First-principles data

PBEsol+SOC gives rhombohedral Zn4Co3 (R-3m, #166) (with the lattice vectors of Ir3Zn4) a highest atom-resolved orbital moment mL in absolute value of 0.109 μB.